DFT results

TiIrSi₂ (space group P4/mmm, #123)
functional: PBE
enthalpy of formation: -0.53 eV atom⁻¹